Relaxed structures from a DFT study of these cases:
- a 2-atom Nb cluster on Ru(0001), with a full layer of H in fcc hollows
- a single Nb adatom on Ru(0001), with a full layer of H in fcc hollows
- a 3-atom Nb cluster on Ru(0001), with a full layer of H in fcc hollows
- a 4-atom Nb cluster on Ru(0001), with a full layer of H in fcc hollows
- a 5-atom Nb cluster on Ru(0001), with a full layer of H in fcc hollows
- a 6-atom Nb cluster on Ru(0001), with a full layer of H in fcc hollows

They can include metastable forms and reference structures, such as a clean host or a free molecule. Learned potentials proposed many of the starting structures, and made any amorphous part.

A slab (H16NbRu64), relaxed in r2SCAN+rVV10 with the first 32 atoms held:
81
Lattice="10.788 0 0 -5.394 9.3427 0 0 0 25.9" pbc="T T F"
Ru -0.002 1.559 2
Ru 2.695 1.559 2
Ru 5.392 1.559 2
Ru 8.089 1.559 2
Ru -1.35 3.894 2
Ru 1.347 3.894 2
Ru 4.044 3.894 2
Ru 6.741 3.894 2
Ru -2.699 6.23 2
Ru -0.002 6.23 2
Ru 2.695 6.23 2
Ru 5.392 6.23 2
Ru -4.047 8.566 2
Ru -1.35 8.566 2
Ru 1.347 8.566 2
Ru 4.044 8.566 2
Ru 1.347 0.78 4.126
Ru 4.044 0.78 4.126
Ru 6.741 0.78 4.126
Ru 9.438 0.78 4.126
Ru -0.002 3.116 4.126
Ru 2.695 3.116 4.126
Ru 5.392 3.116 4.126
Ru 8.089 3.116 4.126
Ru -1.35 5.452 4.126
Ru 1.347 5.452 4.126
Ru 4.044 5.452 4.126
Ru 6.741 5.452 4.126
Ru -2.699 7.787 4.126
Ru -0.002 7.787 4.126
Ru 2.695 7.787 4.126
Ru 5.392 7.787 4.126
Ru -0.002 1.557 6.229
Ru 2.698 1.557 6.231
Ru 5.393 1.561 6.234
Ru 8.088 1.561 6.229
Ru -1.351 3.895 6.234
Ru 1.348 3.895 6.229
Ru 4.053 3.903 6.239
Ru 6.729 3.878 6.198
Ru -2.691 6.249 6.198
Ru -0.004 6.231 6.23
Ru 2.706 6.233 6.245
Ru 5.386 6.234 6.217
Ru -4.05 8.554 6.239
Ru -1.352 8.564 6.234
Ru 1.345 8.566 6.238
Ru 4.047 8.555 6.244
Ru 1.346 0.812 8.336
Ru 4.045 0.78 8.333
Ru 6.747 0.786 8.339
Ru 9.438 0.782 8.342
Ru -0.007 3.119 8.337
Ru 2.668 3.101 8.336
Ru 8.097 3.095 8.349
Ru 6.845 5.391 8.316
Ru -1.328 5.455 8.349
Ru 1.346 5.45 8.342
Ru -0.003 7.779 8.339
Ru 2.666 7.804 8.345
Ru 5.395 3.119 8.396
Ru 3.992 5.419 8.448
Ru -2.701 7.784 8.397
Ru 5.394 7.849 8.447
H 2.75 0.004 9.368
H 5.385 0.006 9.364
H 8.084 0.015 9.387
H -0.04 0.087 9.412
H 1.349 2.336 9.392
H 4.069 2.289 9.368
H 6.72 2.342 9.405
H 9.428 2.342 9.38
H -2.669 4.655 9.423
H -0.011 4.679 9.38
H 2.602 4.664 9.412
H -1.365 7.025 9.406
H 1.333 7.007 9.387
H 3.97 7.05 9.482
H 4.81 4.251 9.706
H -3.969 7.725 9.707
Nb 5.716 6.045 10.142

A slab (H16NbRu64), relaxed in r2SCAN+rVV10 with the first 32 atoms held:
81
Lattice="10.788 0 0 -5.394 9.3427 0 0 0 25.9" pbc="T T F"
Ru -0.002 1.559 2
Ru 2.695 1.559 2
Ru 5.392 1.559 2
Ru 8.089 1.559 2
Ru -1.35 3.894 2
Ru 1.347 3.894 2
Ru 4.044 3.894 2
Ru 6.741 3.894 2
Ru -2.699 6.23 2
Ru -0.002 6.23 2
Ru 2.695 6.23 2
Ru 5.392 6.23 2
Ru -4.047 8.566 2
Ru -1.35 8.566 2
Ru 1.347 8.566 2
Ru 4.044 8.566 2
Ru 1.347 0.78 4.126
Ru 4.044 0.78 4.126
Ru 6.741 0.78 4.126
Ru 9.438 0.78 4.126
Ru -0.002 3.116 4.126
Ru 2.695 3.116 4.126
Ru 5.392 3.116 4.126
Ru 8.089 3.116 4.126
Ru -1.35 5.452 4.126
Ru 1.347 5.452 4.126
Ru 4.044 5.452 4.126
Ru 6.741 5.452 4.126
Ru -2.699 7.787 4.126
Ru -0.002 7.787 4.126
Ru 2.695 7.787 4.126
Ru 5.392 7.787 4.126
Ru 0.003 1.562 6.233
Ru 2.7 1.558 6.232
Ru 5.394 1.557 6.235
Ru 8.086 1.561 6.239
Ru -1.355 3.879 6.198
Ru 1.347 3.899 6.232
Ru 4.051 3.899 6.226
Ru 6.751 3.905 6.239
Ru -2.699 6.231 6.216
Ru -0.002 6.241 6.231
Ru 2.694 6.233 6.235
Ru 5.406 6.234 6.24
Ru -4.063 8.57 6.2
Ru -1.342 8.56 6.233
Ru 1.349 8.568 6.236
Ru 4.044 8.563 6.239
Ru 1.344 0.783 8.343
Ru 4.054 0.818 8.348
Ru 6.743 0.784 8.339
Ru 9.451 0.788 8.34
Ru -0.001 3.112 8.344
Ru 2.698 3.118 8.335
Ru 5.387 3.123 8.336
Ru 8.098 3.101 8.347
Ru -1.258 5.39 8.337
Ru 1.385 5.443 8.349
Ru 4.047 5.444 8.337
Ru 2.7 7.788 8.339
Ru 5.381 7.803 8.347
Ru -2.707 7.897 8.34
Ru 6.743 5.453 8.495
Ru -0.023 7.776 8.5
H -0.003 0.006 9.396
H 2.7 0.035 9.422
H 5.428 0.014 9.386
H 8.089 0.002 9.369
H -1.348 2.336 9.396
H 1.344 2.337 9.369
H 4.051 2.34 9.386
H 6.747 2.321 9.365
H 0.029 4.661 9.422
H 2.702 4.679 9.387
H 5.358 4.657 9.402
H 1.375 7.036 9.386
H 4.031 7.019 9.367
H 7.705 4.522 9.64
H 6.439 6.773 9.627
Nb -2.25 6.476 10.12
H -0.466 7.523 10.127

A slab (H16NbRu64), relaxed in RPBE with the first 32 atoms held:
81
Lattice="10.788 0 0 -5.394 9.3427 0 0 0 25.9" pbc="T T F"
Ru -0.002 1.559 2
Ru 2.695 1.559 2
Ru 5.392 1.559 2
Ru 8.089 1.559 2
Ru -1.35 3.894 2
Ru 1.347 3.894 2
Ru 4.044 3.894 2
Ru 6.741 3.894 2
Ru -2.699 6.23 2
Ru -0.002 6.23 2
Ru 2.695 6.23 2
Ru 5.392 6.23 2
Ru -4.047 8.566 2
Ru -1.35 8.566 2
Ru 1.347 8.566 2
Ru 4.044 8.566 2
Ru 1.347 0.78 4.126
Ru 4.044 0.78 4.126
Ru 6.741 0.78 4.126
Ru 9.438 0.78 4.126
Ru -0.002 3.116 4.126
Ru 2.695 3.116 4.126
Ru 5.392 3.116 4.126
Ru 8.089 3.116 4.126
Ru -1.35 5.452 4.126
Ru 1.347 5.452 4.126
Ru 4.044 5.452 4.126
Ru 6.741 5.452 4.126
Ru -2.699 7.787 4.126
Ru -0.002 7.787 4.126
Ru 2.695 7.787 4.126
Ru 5.392 7.787 4.126
Ru 6.731 3.881 6.244
Ru -2.692 6.245 6.244
Ru -0.001 1.556 6.277
Ru 2.697 1.558 6.279
Ru 5.393 1.562 6.283
Ru 8.088 1.561 6.277
Ru -1.352 3.896 6.281
Ru 1.35 3.896 6.277
Ru 4.053 3.903 6.288
Ru -0.004 6.231 6.277
Ru 2.706 6.231 6.293
Ru 5.387 6.233 6.261
Ru -4.05 8.554 6.288
Ru -1.353 8.564 6.283
Ru 1.347 8.566 6.287
Ru 4.048 8.556 6.293
Ru 1.346 0.808 8.427
Ru 4.045 0.78 8.425
Ru 6.747 0.785 8.431
Ru 9.439 0.782 8.432
Ru -0.006 3.118 8.428
Ru 2.671 3.103 8.427
Ru 8.096 3.099 8.441
Ru 6.828 5.401 8.415
Ru -1.332 5.455 8.441
Ru 1.346 5.45 8.432
Ru -0.003 7.779 8.431
Ru 2.672 7.801 8.437
Ru 5.395 3.118 8.497
Ru -2.7 7.784 8.498
Ru 3.998 5.425 8.559
Ru 5.393 7.841 8.558
H 2.751 0.007 9.486
H 5.385 0.006 9.475
H 8.083 0.014 9.495
H -0.04 0.093 9.526
H 1.35 2.336 9.498
H 4.066 2.287 9.485
H 6.725 2.34 9.518
H 9.427 2.343 9.489
H -2.674 4.659 9.529
H -0.012 4.679 9.489
H 2.598 4.661 9.526
H -1.36 7.021 9.519
H 1.333 7.008 9.495
H 3.964 7.054 9.621
H 4.81 4.246 9.833
H -3.964 7.728 9.835
Nb 5.719 6.044 10.293

A slab (H16NbRu64), relaxed in PBEsol with the first 32 atoms held:
81
Lattice="10.788 0 0 -5.394 9.3427 0 0 0 25.9" pbc="T T F"
Ru -0.002 1.559 2
Ru 2.695 1.559 2
Ru 5.392 1.559 2
Ru 8.089 1.559 2
Ru -1.35 3.894 2
Ru 1.347 3.894 2
Ru 4.044 3.894 2
Ru 6.741 3.894 2
Ru -2.699 6.23 2
Ru -0.002 6.23 2
Ru 2.695 6.23 2
Ru 5.392 6.23 2
Ru -4.047 8.566 2
Ru -1.35 8.566 2
Ru 1.347 8.566 2
Ru 4.044 8.566 2
Ru 1.347 0.78 4.126
Ru 4.044 0.78 4.126
Ru 6.741 0.78 4.126
Ru 9.438 0.78 4.126
Ru -0.002 3.116 4.126
Ru 2.695 3.116 4.126
Ru 5.392 3.116 4.126
Ru 8.089 3.116 4.126
Ru -1.35 5.452 4.126
Ru 1.347 5.452 4.126
Ru 4.044 5.452 4.126
Ru 6.741 5.452 4.126
Ru -2.699 7.787 4.126
Ru -0.002 7.787 4.126
Ru 2.695 7.787 4.126
Ru 5.392 7.787 4.126
Ru -0.001 1.557 6.222
Ru 2.697 1.558 6.224
Ru 5.393 1.561 6.226
Ru 8.088 1.56 6.222
Ru -1.35 3.894 6.224
Ru 1.349 3.895 6.222
Ru 4.052 3.902 6.233
Ru 6.73 3.88 6.195
Ru -2.691 6.247 6.195
Ru -0.004 6.23 6.222
Ru 2.704 6.233 6.234
Ru 5.386 6.234 6.215
Ru -4.05 8.554 6.233
Ru -1.352 8.565 6.226
Ru 1.345 8.567 6.227
Ru 4.045 8.557 6.234
Ru 1.347 0.808 8.325
Ru 4.044 0.78 8.321
Ru 6.747 0.785 8.325
Ru 9.439 0.781 8.327
Ru -0.004 3.117 8.324
Ru 2.671 3.102 8.325
Ru 8.099 3.095 8.333
Ru 6.85 5.389 8.307
Ru -1.327 5.454 8.333
Ru 1.347 5.45 8.327
Ru -0.003 7.78 8.325
Ru 2.665 7.804 8.33
Ru 5.397 3.118 8.376
Ru 3.99 5.422 8.427
Ru -2.698 7.782 8.377
Ru 5.391 7.849 8.427
H 2.744 0 9.36
H 5.386 0.006 9.35
H 8.084 0.015 9.371
H -0.035 0.086 9.401
H 1.35 2.336 9.378
H 4.069 2.296 9.36
H 6.726 2.34 9.388
H 9.43 2.34 9.365
H -2.658 4.649 9.408
H -0.008 4.678 9.365
H 2.606 4.66 9.401
H -1.361 7.021 9.388
H 1.333 7.007 9.371
H 3.959 7.056 9.462
H 4.787 4.253 9.675
H -3.983 7.745 9.676
Nb 5.701 6.054 10.122

A slab (H16Nb2Ru64), relaxed in r2SCAN+rVV10 with the first 32 atoms held:
82
Lattice="10.788 0 0 -5.394 9.3427 0 0 0 25.9" pbc="T T F"
Ru -0.002 1.559 2
Ru 2.695 1.559 2
Ru 5.392 1.559 2
Ru 8.089 1.559 2
Ru -1.35 3.894 2
Ru 1.347 3.894 2
Ru 4.044 3.894 2
Ru 6.741 3.894 2
Ru -2.699 6.23 2
Ru -0.002 6.23 2
Ru 2.695 6.23 2
Ru 5.392 6.23 2
Ru -4.047 8.566 2
Ru -1.35 8.566 2
Ru 1.347 8.566 2
Ru 4.044 8.566 2
Ru 1.347 0.78 4.126
Ru 4.044 0.78 4.126
Ru 6.741 0.78 4.126
Ru 9.438 0.78 4.126
Ru -0.002 3.116 4.126
Ru 2.695 3.116 4.126
Ru 5.392 3.116 4.126
Ru 8.089 3.116 4.126
Ru -1.35 5.452 4.126
Ru 1.347 5.452 4.126
Ru 4.044 5.452 4.126
Ru 6.741 5.452 4.126
Ru -2.699 7.787 4.126
Ru -0.002 7.787 4.126
Ru 2.695 7.787 4.126
Ru 5.392 7.787 4.126
Ru 2.696 1.547 6.249
Ru 8.079 1.544 6.25
Ru -0.011 1.564 6.246
Ru -1.343 3.91 6.25
Ru 1.345 3.88 6.196
Ru 4.037 3.898 6.245
Ru 6.741 3.894 6.22
Ru -0.031 6.201 6.195
Ru 2.737 6.206 6.204
Ru 5.385 6.234 6.246
Ru -4.037 8.571 6.249
Ru -1.378 8.582 6.206
Ru 1.357 8.605 6.195
Ru 4.056 8.575 6.196
Ru 5.394 1.538 6.257
Ru -2.68 6.239 6.258
H 1.444 6.952 7.27
Ru 9.438 0.773 8.345
Ru 0.005 3.119 8.345
Ru 2.676 3.127 8.334
Ru 5.396 3.149 8.33
Ru 8.081 3.12 8.332
Ru 6.714 5.432 8.33
Ru 5.373 7.798 8.334
Ru 1.32 0.796 8.352
Ru 6.737 0.802 8.422
Ru -1.371 5.444 8.423
Ru 4.072 5.435 8.384
Ru 0.026 7.771 8.35
Ru 4.058 0.812 8.463
Ru 1.327 5.416 8.47
Ru -2.72 7.759 8.462
Ru 2.716 7.822 8.468
H 10.781 0.009 9.399
H 1.338 2.339 9.399
H 6.786 2.348 9.391
H 9.425 2.345 9.36
H 3.99 2.41 9.373
H 8.103 4.628 9.391
H 5.387 4.676 9.419
H 6.651 7.019 9.373
H 8.082 0.007 9.474
H 2.592 0.062 9.463
H -0.011 4.676 9.475
H 2.716 4.683 9.452
H 4.045 6.986 9.452
H 5.333 0.746 9.737
H -2.023 6.684 9.736
Nb 1.447 6.951 10.321
Nb -1.052 8.392 10.312

A slab (H16Nb2Ru64), relaxed in r2SCAN+rVV10 with the first 32 atoms held:
82
Lattice="10.788 0 0 -5.394 9.3427 0 0 0 25.9" pbc="T T F"
Ru -0.002 1.559 2
Ru 2.695 1.559 2
Ru 5.392 1.559 2
Ru 8.089 1.559 2
Ru -1.35 3.894 2
Ru 1.347 3.894 2
Ru 4.044 3.894 2
Ru 6.741 3.894 2
Ru -2.699 6.23 2
Ru -0.002 6.23 2
Ru 2.695 6.23 2
Ru 5.392 6.23 2
Ru -4.047 8.566 2
Ru -1.35 8.566 2
Ru 1.347 8.566 2
Ru 4.044 8.566 2
Ru 1.347 0.78 4.126
Ru 4.044 0.78 4.126
Ru 6.741 0.78 4.126
Ru 9.438 0.78 4.126
Ru -0.002 3.116 4.126
Ru 2.695 3.116 4.126
Ru 5.392 3.116 4.126
Ru 8.089 3.116 4.126
Ru -1.35 5.452 4.126
Ru 1.347 5.452 4.126
Ru 4.044 5.452 4.126
Ru 6.741 5.452 4.126
Ru -2.699 7.787 4.126
Ru -0.002 7.787 4.126
Ru 2.695 7.787 4.126
Ru 5.392 7.787 4.126
Ru 2.683 1.558 6.2
Ru 5.416 1.56 6.184
Ru 8.094 1.567 6.24
Ru -1.346 3.896 6.25
Ru 1.347 3.893 6.248
Ru 4.041 3.9 6.205
Ru 6.741 3.893 6.229
Ru -0.012 6.23 6.218
Ru 2.696 6.234 6.235
Ru 5.396 6.224 6.229
Ru -4.033 8.569 6.24
Ru -1.354 8.566 6.228
Ru 1.337 8.551 6.212
Ru 4.038 8.575 6.244
Ru -0.002 1.558 6.256
Ru -2.697 6.232 6.252
Ru 9.451 0.772 8.349
Ru 4.06 0.891 8.322
Ru 0.012 3.129 8.346
Ru 2.686 3.12 8.322
Ru 4.042 5.441 8.339
Ru -1.331 5.452 8.339
Ru 1.337 5.471 8.337
Ru 6.731 5.468 8.344
Ru 2.688 7.791 8.35
Ru 5.369 7.769 8.33
Ru 1.388 0.791 8.382
Ru 6.787 0.758 8.362
Ru 5.362 3.152 8.351
Ru -2.731 7.791 8.45
Ru 0.034 7.759 8.386
Ru 8.063 3.095 8.502
H -0.013 0.038 9.357
H 8.094 0 9.409
H 1.358 2.326 9.397
H -1.317 2.355 9.375
H 5.378 4.6 9.434
H -2.67 4.69 9.361
H -0.001 4.665 9.399
H 2.687 4.679 9.362
H 1.336 7.05 9.433
H 4.025 7.003 9.373
H 6.738 6.953 9.406
H -1.361 7.06 9.476
H -3.204 8.978 9.689
H 7.722 2.904 10.168
Nb 5.961 1.91 10.341
Nb -1.174 9.102 10.296
H 5.96 0.091 11.039
H 4.348 1.42 11.324

A slab (H16Nb2Ru64), relaxed in RPBE with the first 32 atoms held:
82
Lattice="10.788 0 0 -5.394 9.3427 0 0 0 25.9" pbc="T T F"
Ru -0.002 1.559 2
Ru 2.695 1.559 2
Ru 5.392 1.559 2
Ru 8.089 1.559 2
Ru -1.35 3.894 2
Ru 1.347 3.894 2
Ru 4.044 3.894 2
Ru 6.741 3.894 2
Ru -2.699 6.23 2
Ru -0.002 6.23 2
Ru 2.695 6.23 2
Ru 5.392 6.23 2
Ru -4.047 8.566 2
Ru -1.35 8.566 2
Ru 1.347 8.566 2
Ru 4.044 8.566 2
Ru 1.347 0.78 4.126
Ru 4.044 0.78 4.126
Ru 6.741 0.78 4.126
Ru 9.438 0.78 4.126
Ru -0.002 3.116 4.126
Ru 2.695 3.116 4.126
Ru 5.392 3.116 4.126
Ru 8.089 3.116 4.126
Ru -1.35 5.452 4.126
Ru 1.347 5.452 4.126
Ru 4.044 5.452 4.126
Ru 6.741 5.452 4.126
Ru -2.699 7.787 4.126
Ru -0.002 7.787 4.126
Ru 2.695 7.787 4.126
Ru 5.392 7.787 4.126
Ru 1.345 3.882 6.241
Ru -0.024 6.207 6.239
Ru 2.731 6.21 6.247
Ru 1.356 8.597 6.239
Ru 4.054 8.573 6.241
Ru 2.696 1.548 6.296
Ru 5.392 1.538 6.308
Ru 8.078 1.544 6.302
Ru -0.008 1.562 6.295
Ru -1.343 3.912 6.302
Ru 4.036 3.897 6.293
Ru 6.741 3.894 6.267
Ru -2.681 6.241 6.308
Ru 5.386 6.235 6.294
Ru -4.037 8.571 6.296
Ru -1.373 8.579 6.253
H 1.454 6.947 7.372
Ru 1.327 0.792 8.444
Ru 9.435 0.774 8.438
Ru 0.002 3.121 8.438
Ru 2.68 3.131 8.426
Ru 5.393 3.146 8.42
Ru 8.083 3.12 8.424
Ru 6.715 5.436 8.42
Ru 0.022 7.774 8.445
Ru 5.372 7.793 8.426
Ru 6.739 0.8 8.519
Ru -1.368 5.444 8.519
Ru 4.069 5.437 8.475
Ru 4.055 0.807 8.572
Ru 1.327 5.423 8.593
Ru -2.716 7.764 8.572
Ru 2.711 7.819 8.594
H 10.781 0.009 9.504
H 1.338 2.338 9.504
H 9.426 2.345 9.473
H 3.987 2.419 9.491
H 6.781 2.353 9.502
H 8.097 4.63 9.502
H 5.388 4.676 9.521
H 6.642 7.017 9.491
H 8.09 0.016 9.598
H 2.588 0.064 9.598
H -0.013 4.665 9.597
H 2.726 4.674 9.57
H 4.058 6.981 9.57
H 5.308 0.755 9.874
H -2.045 6.706 9.875
Nb 1.441 6.955 10.481
Nb -1.036 8.385 10.465

A slab (H16Nb2Ru64), relaxed in PBEsol with the first 32 atoms held:
82
Lattice="10.788 0 0 -5.394 9.3427 0 0 0 25.9" pbc="T T F"
Ru -0.002 1.559 2
Ru 2.695 1.559 2
Ru 5.392 1.559 2
Ru 8.089 1.559 2
Ru -1.35 3.894 2
Ru 1.347 3.894 2
Ru 4.044 3.894 2
Ru 6.741 3.894 2
Ru -2.699 6.23 2
Ru -0.002 6.23 2
Ru 2.695 6.23 2
Ru 5.392 6.23 2
Ru -4.047 8.566 2
Ru -1.35 8.566 2
Ru 1.347 8.566 2
Ru 4.044 8.566 2
Ru 1.347 0.78 4.126
Ru 4.044 0.78 4.126
Ru 6.741 0.78 4.126
Ru 9.438 0.78 4.126
Ru -0.002 3.116 4.126
Ru 2.695 3.116 4.126
Ru 5.392 3.116 4.126
Ru 8.089 3.116 4.126
Ru -1.35 5.452 4.126
Ru 1.347 5.452 4.126
Ru 4.044 5.452 4.126
Ru 6.741 5.452 4.126
Ru -2.699 7.787 4.126
Ru -0.002 7.787 4.126
Ru 2.695 7.787 4.126
Ru 5.392 7.787 4.126
Ru 2.694 1.548 6.236
Ru 5.393 1.538 6.249
Ru 8.081 1.546 6.239
Ru -0.011 1.564 6.233
Ru -1.343 3.909 6.239
Ru 1.345 3.881 6.193
Ru 4.039 3.896 6.235
Ru 6.741 3.895 6.214
Ru -2.681 6.24 6.249
Ru -0.029 6.202 6.191
Ru 2.738 6.206 6.199
Ru 5.388 6.234 6.236
Ru -4.038 8.573 6.236
Ru -1.378 8.582 6.199
Ru 1.358 8.603 6.191
Ru 4.055 8.574 6.193
H 1.442 6.954 7.268
Ru 1.32 0.795 8.334
Ru 9.434 0.773 8.334
Ru 0.003 3.123 8.334
Ru 2.68 3.13 8.322
Ru 5.396 3.144 8.324
Ru 8.083 3.12 8.318
Ru 6.718 5.434 8.325
Ru 0.024 7.772 8.335
Ru 5.373 7.794 8.322
Ru 4.053 0.814 8.439
Ru 6.741 0.799 8.407
Ru -1.366 5.441 8.407
Ru 4.074 5.434 8.364
Ru -2.723 7.763 8.439
Ru 1.333 5.413 8.456
Ru 2.721 7.819 8.456
H 9.428 2.343 9.348
H 10.778 0.007 9.379
H 1.338 2.342 9.379
H 4 2.416 9.367
H 6.777 2.357 9.377
H 8.091 4.632 9.377
H 2.728 4.67 9.432
H 5.397 4.67 9.4
H 4.063 6.982 9.431
H 6.651 7.007 9.367
H 8.091 0.021 9.46
H 2.575 0.072 9.452
H -0.017 4.662 9.46
H 5.348 0.754 9.704
H -2.024 6.67 9.704
Nb 1.408 6.974 10.288
Nb -1.091 8.416 10.278

A slab (H16Nb3Ru64), relaxed in r2SCAN+rVV10 with the first 32 atoms held:
83
Lattice="10.788 0 0 -5.394 9.3427 0 0 0 25.9" pbc="T T F"
Ru -0.002 1.559 2
Ru 2.695 1.559 2
Ru 5.392 1.559 2
Ru 8.089 1.559 2
Ru -1.35 3.894 2
Ru 1.347 3.894 2
Ru 4.044 3.894 2
Ru 6.741 3.894 2
Ru -2.699 6.23 2
Ru -0.002 6.23 2
Ru 2.695 6.23 2
Ru 5.392 6.23 2
Ru -4.047 8.566 2
Ru -1.35 8.566 2
Ru 1.347 8.566 2
Ru 4.044 8.566 2
Ru 1.347 0.78 4.126
Ru 4.044 0.78 4.126
Ru 6.741 0.78 4.126
Ru 9.438 0.78 4.126
Ru -0.002 3.116 4.126
Ru 2.695 3.116 4.126
Ru 5.392 3.116 4.126
Ru 8.089 3.116 4.126
Ru -1.35 5.452 4.126
Ru 1.347 5.452 4.126
Ru 4.044 5.452 4.126
Ru 6.741 5.452 4.126
Ru -2.699 7.787 4.126
Ru -0.002 7.787 4.126
Ru 2.695 7.787 4.126
Ru 5.392 7.787 4.126
Ru -0.007 1.558 6.223
Ru 2.7 1.558 6.223
Ru 5.39 1.56 6.227
Ru 8.091 1.56 6.227
Ru -1.353 3.891 6.223
Ru 1.346 3.895 6.226
Ru 4.046 3.891 6.223
Ru 6.74 3.899 6.226
Ru -2.713 6.239 6.237
Ru 0 6.235 6.223
Ru 2.693 6.234 6.223
Ru 5.407 6.239 6.237
Ru -4.048 8.549 6.237
Ru -1.354 8.564 6.226
Ru 1.346 8.563 6.227
Ru 4.047 8.564 6.226
Ru 1.346 0.807 8.346
Ru 4.057 0.793 8.332
Ru 6.74 0.78 8.333
Ru 9.424 0.793 8.333
Ru 0.006 3.12 8.334
Ru 2.687 3.121 8.333
Ru 5.388 3.098 8.332
Ru 8.093 3.098 8.332
Ru -1.327 5.438 8.346
Ru 1.346 5.443 8.334
Ru 4.02 5.438 8.346
Ru 0.015 7.793 8.333
Ru 2.677 7.793 8.333
Ru 6.74 5.411 8.468
Ru -2.664 7.808 8.468
Ru 5.356 7.808 8.468
H 5.402 0.008 9.377
H 8.079 0.008 9.377
H 0 0.137 9.425
H 2.693 0.136 9.425
H 1.347 2.331 9.385
H 4.052 2.333 9.375
H 6.741 2.326 9.377
H 9.429 2.333 9.375
H -2.581 4.608 9.425
H 5.275 4.608 9.425
H -0.008 4.676 9.385
H 2.701 4.676 9.385
H -1.235 6.939 9.425
H 3.927 6.94 9.425
H 1.346 7.019 9.376
H 6.74 7.009 9.435
Nb -2.746 6.257 10.691
Nb 5.437 6.257 10.692
Nb -4.048 8.514 10.691

A slab (H16Nb3Ru64), relaxed in r2SCAN+rVV10 with the first 32 atoms held:
83
Lattice="10.788 0 0 -5.394 9.3427 0 0 0 25.9" pbc="T T F"
Ru -0.002 1.559 2
Ru 2.695 1.559 2
Ru 5.392 1.559 2
Ru 8.089 1.559 2
Ru -1.35 3.894 2
Ru 1.347 3.894 2
Ru 4.044 3.894 2
Ru 6.741 3.894 2
Ru -2.699 6.23 2
Ru -0.002 6.23 2
Ru 2.695 6.23 2
Ru 5.392 6.23 2
Ru -4.047 8.566 2
Ru -1.35 8.566 2
Ru 1.347 8.566 2
Ru 4.044 8.566 2
Ru 1.347 0.78 4.126
Ru 4.044 0.78 4.126
Ru 6.741 0.78 4.126
Ru 9.438 0.78 4.126
Ru -0.002 3.116 4.126
Ru 2.695 3.116 4.126
Ru 5.392 3.116 4.126
Ru 8.089 3.116 4.126
Ru -1.35 5.452 4.126
Ru 1.347 5.452 4.126
Ru 4.044 5.452 4.126
Ru 6.741 5.452 4.126
Ru -2.699 7.787 4.126
Ru -0.002 7.787 4.126
Ru 2.695 7.787 4.126
Ru 5.392 7.787 4.126
Ru 0.01 1.547 6.2
Ru 2.699 1.545 6.223
Ru 5.39 1.55 6.234
Ru 8.091 1.556 6.228
Ru -1.357 3.9 6.201
Ru 1.348 3.904 6.193
Ru 4.042 3.906 6.218
Ru 6.743 3.904 6.223
Ru -2.696 6.231 6.247
Ru 0 6.236 6.218
Ru 2.706 6.216 6.236
Ru 5.385 6.226 6.241
Ru 1.344 8.559 6.235
Ru 4.047 8.556 6.237
Ru -4.041 8.568 6.253
Ru -1.344 8.564 6.256
Ru 1.326 0.793 8.34
Ru 6.768 0.8 8.329
Ru 9.455 0.804 8.338
Ru -0.026 3.097 8.309
Ru 2.651 3.083 8.334
Ru 5.432 3.094 8.334
Ru 8.107 3.124 8.334
Ru -1.327 5.431 8.338
Ru 6.761 5.474 8.346
Ru -2.705 7.772 8.344
Ru 5.414 7.781 8.35
Ru 1.296 5.433 8.378
Ru 0.012 7.752 8.382
Ru 2.683 7.797 8.428
Ru 4.046 0.858 8.486
Ru 4.055 5.424 8.494
H -0.074 9.31 9.35
H 0.018 0.022 9.381
H 8.145 0.04 9.372
H 6.722 2.333 9.392
H -1.3 2.375 9.42
H 5.442 4.591 9.449
H -2.667 4.681 9.379
H -4.033 7.014 9.412
H -1.333 7.009 9.387
H -2.675 9.339 9.358
H 4.062 7.069 9.467
H 1.379 7.657 9.649
H 4.085 1.391 10.096
Nb 3.832 3.435 10.396
Nb 1.09 3.671 10.411
Nb 2.463 6.03 10.456
H 2.383 2.619 11.403
H 1.028 5.261 11.51
H 3.67 4.981 11.561
